Simulation summary

Crystal, Space group, System, Theory, Remark, Result, experimental value
HfZrN2, P4/mmm, "W substituting for Zr, under -0.8% of biaxial strain in the (001) plane, 1 in 8", revPBE, doubtful: it includes the strain energy of another functional's geometry, ΔE_sub 3.63 eV, -
Cu(001) slab, -, slab thickness = 10.7 Å, MEAM (force field), -, surface energy γ 1.37 J m⁻², Cu (Fm-3m): mean surface energy 1.75 J/m² (in ultra high vacuum or helium)
cubic Ti2C, -, "neutral native Ti interstitial, supercell size: 24 atoms, chemical potential limit: C-rich", DFT (PBE), -, formation energy 5.93 eV, -
GeSiO4, C2221, "(110) surface, 15.2 Å film", vdW-DF-cx, -, ionization potential (IP) 8.23 eV, -
MgZn2Cd3O6, "Cm, #8", -, AM05+U, doubtful: it includes the strain energy of another functional's geometry, mixing energy relative to MgZn5O6 and MgCd5O6 in the Cm structure 20.79 meV/atom, -
Mg5Se2Te3, "C2/m, #12", "neutral Mg vacancy (site 3 of 3), 40-site supercell", DFT (PBE), doubtful, total spin magnetic moment of the cell 0.381 μ_B; largest atomic spin magnetic moment 0.027 μ_B, -
geikielite (MgTiO3), -, "(0001)-oriented surface, slab thickness = 9.4 Å", HSEsol, -, CBM depth below vacuum 1.49 eV, -
ZrPI, P3m1, "sheet, 2 layers", HSE06 hybrid DFT, doubtful, CBM depth below vacuum 5.99 eV, -